First-principles data

* V5Ge2B(1 0 0) surface in I4/mcm, #140: r2SCAN surface energy 2.23 J/m2
* SrIr2GaSi in P4/nmm, (104) surface: r2SCAN surface energy 1.40 J/m2
* HfVGe(1 1 2) surface in I4/mmm, #139: r2SCAN surface energy 1.98 J/m2
* Na4Sn2Bi5(2 1 0) surface in P2/m, #10: r2SCAN+rVV10 (remark: perhaps lowered by a distortion) surface energy 0.35 J/m2
* HoRh3Ge7 in R-3c, (10-14) surface: r2SCAN+rVV10 surface energy 1.58 J/m2
* CsTlMnCl4(0 0 1) surface in P2_1/m, #11: r2SCAN+U+rVV10 surface energy 0.20 J/m2
* Co7Ir(0001) surface in P-6m2, #187: r2SCAN surface energy 2.17 J/m2
* InCr(BO3)2(10-14) surface in R-3, #148: r2SCAN+U+rVV10 surface energy 1.27 J/m2
* Ba3As2P(10-10) surface in P-62m, #189: r2SCAN+rVV10 surface energy 0.84 J/m2
* Ca4SeS3 in Pm-3m, (310) surface: r2SCAN surface energy 0.69 J/m2
* Cs2LiTbCl6 in Fm-3m, (111) surface: r2SCAN (remark: may be polar) surface energy 0.44 J/m2
* Ba10Sb4O3(1 0 1) surface in I4/mmm, #139: r2SCAN surface energy 0.41 J/m2
* Na2MgGeO4 in Pc, (10-2) surface: r2SCAN surface energy 0.98 J/m2
* Bi2Si3O9(0001) surface in P6_3/m, #176: r2SCAN+rVV10 surface energy 0.65 J/m2
* BaRh2Si9(0 1 0) surface in C2/c, #15: r2SCAN (remark: may be polar) surface energy 1.25 J/m2
* Cd11In in Amm2, (100) surface: r2SCAN surface energy 0.27 J/m2
* In2AlN3(3 1 0) surface in Cmc2_1, #36: PBEsol surface energy 1.64 J/m2
* Sc2CoCuSn2(0 1 0) surface in Pmc2_1, #26: r2SCAN+rVV10 (remark: perhaps lowered by a distortion) surface energy 1.65 J/m2
* Hf3MoN6 in Cmc21, (110) surface: r2SCAN surface energy 0.96 J/m2
* NaLiMgGe in F-43m, (111) surface: r2SCAN+rVV10 (remark: may be polar) surface energy 0.64 J/m2
* Be2SnSiAs4(2 1 3) surface in I-4, #82: r2SCAN (remark: may be polar) surface energy 0.99 J/m2
* TiIrBe2(2 1 1) surface in Fm-3m, #225: r2SCAN surface energy 2.48 J/m2
* LiCa4B3N6(1 0 0) surface in Im-3m, #229: r2SCAN surface energy 1.33 J/m2
* Zr5AlSn2(3 1 0) surface in I4/mcm, #140: PBEsol surface energy 1.89 J/m2